First-principles data

| Crystal | System | Functional | Remark | Result |
|---|---|---|---|---|
| amorphous InGaZnO4 | Zn atom (bonded to 4 O; 3.82 Å from the defect) at interstitial H (charge -1; as a hydroxyl; nearest metals Zn at 2.3 Å, Zn at 2.5 Å, Ga at 2.6 Å, Zn at 2.6 Å and Ga at 2.7 Å) | r2SCAN | such values missed their lab check; a learned potential made the glass; metals trap two of the electrons, and in HSE06 such forms are almost never as stable as charge +1 | ⁶⁷Zn NQCC (C_Q) 22.3 MHz; asymmetry parameter of the nuclear quadrupole interaction 0.69 |
| amorphous oxide of Ga and Zn in the atomic ratio 1:5 | Zn atom (neighbours O at 1.93, 1.93 and 2.01 Å; H at 1.78 Å; nearest metal Zn at 2.71 Å; 1.78 Å from the defect) at an O vacancy holding one H (charge +1; as H on metal; the missing O was bonded to 4 Zn; nearest metals Zn at 1.8 Å, Zn at 1.9 Å, Zn at 1.9 Å, Zn at 2.7 Å and Ga at 3.8 Å) | LAK on r²SCAN geometries | such values missed their lab check; a learned potential made the glass | ⁶⁷Zn NQCC (C_Q) -15.3 MHz; asymmetry parameter of the nuclear quadrupole interaction 0.36 |
| amorphous In-Zn oxide (In:Zn = 1:3) | Zn atom (bonded to 4 O; 2.79 Å from the defect) at interstitial H (charge -1; as H on metal; nearest metals Zn at 1.6 Å, Zn at 1.7 Å, Zn at 2.6 Å, Zn at 2.6 Å and Zn at 2.8 Å) | HSE06 on r²SCAN geometries | such values missed their lab check; a learned potential made the glass; usually not the lowest form at this charge; includes a lasting rearrangement of the glass | ⁶⁷Zn NQCC (C_Q) 19.4 MHz |
| non-crystalline In–Ga–Zn oxide with [In]:[Ga]:[Zn] = 4:2:3 | Zn atom (bonded to 5 O at 1.96 to 2.15 Å), undefected host, quenched structure no. 6 | LAK on r²SCAN geometries | such values missed their lab check; a learned potential made the glass | ⁶⁷Zn NQCC (C_Q) 26.0 MHz |
| amorphous oxide of In and Zn in the atomic ratio 1:5 | Zn atom (bonded to 4 O at 1.95 to 2.00 Å) (the higher in coupling of 2 such), undefected host, quenched structure no. 1 | r2SCAN | such values missed their lab check; a learned potential made the glass | ⁶⁷Zn NQCC (C_Q) 14.0 MHz; asymmetry parameter of the nuclear quadrupole interaction 0.82 |
| amorphous In-Zn oxide (In:Zn = 1:1) | Zn atom (bonded to 4 O; 3.51 Å from the defect) at interstitial H (charge -1; as H on metal; nearest metals Zn at 1.7 Å, In at 1.8 Å, In at 3.1 Å, Zn at 3.1 Å and In at 3.3 Å) | HSE06 on r²SCAN geometries | such values missed their lab check; a learned potential made the glass; usually not the lowest form at this charge; includes a lasting rearrangement of the glass | ⁶⁷Zn NQCC (C_Q) -23.2 MHz |
| amorphous In-Ga-Zn oxide (In:Ga:Zn = 5:1:6) | Zn atom (bonded to 4 O at 1.93 to 2.25 Å), defect-free, quenched sample 2 | r2SCAN | such values missed their lab check; a learned potential made the glass | ⁶⁷Zn NQCC (C_Q) 26.2 MHz; asymmetry parameter of the nuclear quadrupole interaction 0.10 |
| non-crystalline In–Ga–Zn oxide with [In]:[Ga]:[Zn] = 1:1:4 | Zn atom (bonded to 5 O at 1.96 to 2.12 Å), undefected host, quenched structure no. 1 | r2SCAN | such values missed their lab check; a learned potential made the glass | ⁶⁷Zn NQCC (C_Q) -20.5 MHz; asymmetry parameter of the nuclear quadrupole interaction 0.29 |